Crystal, Space group, Method, E_form [eV per atom]
PbBiPO5, P-1, HSE06 hybrid DFT, -1.80
cobalt rhodium arsenide (CoRhAs2), P21/m, GGA-PBEsol, -0.43